Computed values

ZnAg₂Mg₆ [Immm] by r2SCAN meta-GGA → interband ε2 (3 eV) 4.2, interband ε2 (5 eV) 1.0
Ru₂NiSc₄ [R3̄m] by r2SCAN meta-GGA → interband ε2 (0.5 eV) 76, interband ε2 (0.75 eV) 65, interband ε2 (1 eV) 50, interband ε2 (1.25 eV) 31, interband ε2 (1.5 eV) 23, interband ε2 (2 eV) 15
Al₂ZrB₆ [P6/mmm] by r2SCAN meta-GGA → interband ε2 (0.5 eV) 52, interband ε2 (0.75 eV) 30, interband ε2 (1 eV) 17, interband ε2 (1.25 eV) 10, interband ε2 (1.5 eV) 11, interband ε2 (2 eV) 12
Ti2Ge3 [Cmce] by r2SCAN meta-GGA → interband ε2 (0.5 eV) 56, interband ε2 (0.75 eV) 54, interband ε2 (1 eV) 44, interband ε2 (1.25 eV) 40, interband ε2 (1.5 eV) 34, interband ε2 (2 eV) 24
ScGeTe [P4/nmm] by r2SCAN meta-GGA → interband ε2 (3 eV) 15, interband ε2 (5 eV) 8.3
Sn₂Rh₂Mg₇ [Immm] by r2SCAN meta-GGA → interband ε2 (0.5 eV) 63, interband ε2 (0.75 eV) 40, interband ε2 (1 eV) 25, interband ε2 (1.25 eV) 22, interband ε2 (1.5 eV) 20, interband ε2 (2 eV) 19
In₂Ag₃Y₄ [C2/m] by r2SCAN meta-GGA → interband ε2 (0.5 eV) 48, interband ε2 (0.75 eV) 38, interband ε2 (1 eV) 34, interband ε2 (1.25 eV) 30, interband ε2 (1.5 eV) 23, interband ε2 (2 eV) 17
Au₃AgMg₄ [R3̄m] by r2SCAN meta-GGA → interband ε2 (3 eV) 2.8, interband ε2 (5 eV) 2.9